Calculated properties

compound & space group & system & method & density of states N(E) averaged over approximately E$_{F}$ ± 0.4 eV [states/eV per atom] \\
\hline
Ag1 Au2 Cu1 Ge8 P8 & P2 & - & HSE06 & 0.242 \\
Bi2 Pd5 & P$\bar{1}$ & neutral vacancy on the palladium sublattice (site 1 of 4), 28-atom simulation cell & HSE06 & 0.380 \\